Simulation summary

We ran DFT-HSE06 on a nearest-neighbor Si_Hf–V_O pair in baddeleyite-type HfO₂ (O sublattice position coordinated by 3 Hf atoms, mean separation 2.08 Å, total spin magnetization 0 μB (charge state -2), 1 μB (charge state -3), metastable state of the -2 defect) (remark: it has rearranged away from the named sites; one charge is never the lowest (negative U); such barriers missed their lab check, and real ones can be far lower) and found that its classical capture barrier from the configuration-coordinate curves (electron capture at charge -2) is 0.17 eV.